First-principles data

Compound & Symmetry & Functional & Relative energy vs. the P$\bar{4}$m2 polymorph [meV per atom] \\
\hline
ScNbO$_{4}$ & I4$_{1}$/a & RPA@r2SCAN & -113.9 \\